Computed values

r²SCAN predicts that tetragonal CePt2Sn2 (space group P4/nmm, no. 129) has an average Bader charge of Ce of 1.63 e, an average Bader charge of Pt of -1.33 e and an average Bader charge of Sn of 0.51 e.
r²SCAN gives monoclinic Au2SbSe (space group Cm, no. 8) an incompressibility of 34 GPa.
r2SCAN+rVV10 predicts that RbScGeSe3 (space group P21/m) has a mean atomic volume of 28.2 Å³/atom.
r²SCAN predicts that monoclinic AmBaCaO6Sb (space group C2/c, no. 15) has an energy above the ground-state hull of 68 meV per atom, a cohesive energy (E_coh) of 5.29 eV/atom, a ρ_calc of 7.15 g/cc and an E_form (SOC) of -2.706 eV/atom.